Calculated properties

thermal ALD of TiSi2 on Si-terminated C49-TiSi2(021) (axes a < c < b) from TiCpCl3, then Si2Cl6, then H2, doses: 10 Pa for 2 s then 100 Pa for 10 s then 100 Pa for 10 s, with 5 s purges
functional: a mean-field microkinetic model on rev-vdW-DF2 (worse than guessing on published processes)
remark: this model missed its lab check; the model has no sink for the precursor's carbon, so any that stays limits growth; no growth of TiSi2, with solid TiC favoured; that may be false, as this functional puts deposition too far uphill
net Si growth per cycle (400 °C): 0.00 atoms/nm²
net Ti growth per cycle (400 °C): 0.015 atoms/nm²

Ru(0001) (clean), band of the skeletal bend at CH bonded to two C and Ru (mixed with the bend of CH bonded to two C and Ru; skeletal bend at Ru bonded to two C and 9 Ru; the higher in wavenumber of 2 such; one mode per cell) at the reacting site before the step C5H5* + H* → CpH (earlier: CpH dissociates at a bond to H), cell area 1.0 nm²
functional: rev-vdW-DF2
remark: not checked against measurements
infrared intensity (per cell, field normal to the surface): 0.0 km/mol

the second transition state in the aqueous oxidation of the Si-Si bond of SiH(NH2)2-SiH3 (a cluster model of silicon-rich nitride) by H2O2, 3 further explicit waters, etchant at 1 mol/L, multistep oxidation; at this point: Si-O forms, Si-Si breaks, O-O breaks and H transfer
functional: B3LYP-D4/C-PCM
Si-Si distance (bond to the leaving group): 2.468 Å
magnitude of the imaginary frequency: 376 cm-1

Pt(111) (clean surface), surface Pt atom (bonded to H and 9 Pt, and to B of the adsorbate; 0.1 Å above the adsorbate-free surface's top heavy atom; one of 2 alike) beside reacted B2H6 (split into B2H3 (on Pt) and 3 × H (on Pt)), adsorbed at a surface density of 0.94 × 10¹⁴ per cm²
functional: r²SCAN ΔSCF on r²SCAN+rVV10 geometries
remark: its lab check passed, but had no case like this; other products may be lower
core-level Pt 4f7/2 binding energy (from the Fermi level, calibrated to one measured line): 71.59 eV
core-level Pt 4f7/2 binding-energy shift (relative to the substrate's own line): 0.52 eV
initial-state part of the Pt 4f7/2 shift (relative to the substrate's own line): 0.03 eV
final-state (screening) part of the Pt 4f7/2 shift (relative to the substrate's own line): 0.49 eV